Simulation summary

| Formula | Symmetry | Theory | Remark | Elastic tensor component C11 [GPa] | Elastic tensor component C12 [GPa] | Elastic tensor component C13 [GPa] | Elastic tensor component C33 [GPa] | Elastic tensor component C44 [GPa] |
|---|---|---|---|---|---|---|---|---|
| Ta2ZrC | P63/mmc, no. 194 | PET-OMat-S (machine-learned potential) | - | 153.2 | 256.6 | 90.62 | 294.4 | 21.32 |
| Na2ZnSiTe4 | I-4 | PET-OMAD-S (machine-learned potential) | - | 43.79 | 20.77 | 20.08 | 17.22 | 10.02 |
| Ga2AlGe | P4/mmm, no. 123 | PET-OMAD-S (machine-learned potential) | - | 81.80 | 62.68 | 50.63 | 75.44 | -1.13 |
| PtTa2 | I4/mmm, no. 139 | PET-OMat-S (machine-learned potential) | - | 325.4 | 129.1 | 159.8 | 341.8 | 60.67 |
| Al2PtFe | P4/mmm, no. 123 | EAM (force field) | - | 45.92 | 117.0 | 119.1 | 213.1 | 51.86 |
| KCsSe6At2 | R3, no. 146 | PBEsol | - | 11.21 | 10.89 | 4.16 | 6.47 | 1.78 |
| MoNiGe2 | P4mm | PET-OMat-S (machine-learned potential) | - | 142.5 | 53.80 | 60.30 | 32.69 | 1.35 |
| CoNiCd2 | P4/mmm | SevenNet-0 (machine-learned potential) | doubtful: it relaxed to a cell whose proportions differ from the given one's by over 8% | 157.1 | 49.35 | 99.31 | 133.2 | 46.06 |